First-principles data

cubic Ba2SrSc [F-43m] | PBEsol (remark: without LO-TO splitting) | highest optical phonon frequency at Γ: 112 1/cm
orthorhombic Ti5VNiPd [Pmm2], biaxially strained by +3% in the (100) plane | PET-OMat-S (machine-learned potential) (remark: without LO-TO splitting) | highest optical phonon frequency at Γ: 309 1/cm